## Al₆Co₅ (space group Immm)
DFT (PBEsol) results
remark: without LO-TO splitting
top zone-centre optical mode: 405 1/cm

## Ga₅InP₂Sb₄ (space group P3m1)
MACE-MPA-0 (machine-learned potential) results
remark: without LO-TO splitting
top zone-centre optical mode: 344 1/cm

## RuSrBa₂Se₆ (space group I4/m)
MACE-MPA-0 (machine-learned potential) results
remark: without LO-TO splitting
top zone-centre optical mode: 182 1/cm

## ZrHfGe₂O₈ (space group P4̄2m)
DFT (PBEsol) results
remark: without LO-TO splitting
top zone-centre optical mode: 813 1/cm